DFT results

Task: estimate the HSE06 + SOC result for SnGaAgTe4 (I-4, tetragonal).
Answer: intrinsic carrier concentration at 600 K 1.8e+15 cm^-3 and intrinsic carrier concentration at 900 K 1e+17 cm^-3

Task: estimate the r2SCAN meta-GGA result for Ca2(PO4)Cl (Pbcm).
Answer: formation energy -3.11 eV atom⁻¹

Q: What does r2SCAN meta-GGA give for defect-spinel Al2S3?
A: The vibrational free energy at 50 K is 52 meV/atom, the vibrational free energy at 100 K is 50 meV/atom, the vibrational free energy at 200 K is 41 meV/atom, the vibrational free energy at 298 K is 23 meV/atom, the vibrational free energy at 600 K is -73 meV/atom and the vibrational free energy at 1000 K is -257 meV/atom.

Q: What does r2SCAN meta-GGA give for Y2Be2SiO7 (P-421m)?
A: The maximum phonon frequency is 1104 1/cm, the frequency of the uppermost LO branch as q → 0 is 1101 1/cm, the mean phonon frequency is 486 1/cm, the TD derived from the average phonon frequency is 932 K, the width of the widest forbidden frequency range between phonon bands is 57 1/cm and the energy of zero-point lattice vibrations is 90.3 meV/atom.

Q: What does r2SCAN meta-GGA give for Tb4Na5Si4O16F (I-4, tetragonal) (at 300 kelvin)?
A: The phonon frequency at which cumulative κ_lat reaches 50% of the total is 52 1/cm and the phonon frequency at which cumulative κ_lat reaches 90% of the total is 207 1/cm.

Q: What does r2SCAN meta-GGA give for VNdO4 (I41/amd, tetragonal)?
A: The strongest IR peak position is 787 1/cm, the infrared intensity IIR of the strongest IR-active phonon is 2786 km/mol, the total infrared absorption intensity is 5737 km/mol and the highest polar longitudinal optical phonon frequency is 955 1/cm.

Q: What does r2SCAN + SOC give for holes in PtSe4 (P21/c, monoclinic) (remark: The undoped crystal's own electrons and holes change the coefficient by 10 μV/K or more up to 10²¹ per cm³ at 300 K, up to 10²¹ at 600 K and up to 10²¹ at 900 K, and the second set's often at heavier doping and lower temperature too. Those values, of which some even have their sign reversed, hang on the overlap, and on giving electrons and holes the same relaxation time. r2SCAN can close a real gap. HSE06 gives these bands no gap)?
A: The absolute Seebeck coefficient S(T = 900 K) at doping level N = 1e+18 cm⁻³ is -13 μV K⁻¹, the absolute Seebeck coefficient S(T = 900 K) at doping level N = 1e+19 cm⁻³ is -12 μV K⁻¹, the absolute Seebeck coefficient S(T = 900 K) at doping level N = 1e+20 cm⁻³ is -10 μV K⁻¹ and the absolute Seebeck coefficient S(T = 900 K) at doping level N = 1e+21 cm⁻³ is 19 μV K⁻¹.

Task: estimate the HSE06 hybrid DFT result for graţianite (MnBi2S4).
Answer: ε∞ 9.26, real part of the refractive index 3.04, birefringence Δn 0.368, below-gap reflectance 0.255 and electronic polarizability 29.4 Å³ per formula unit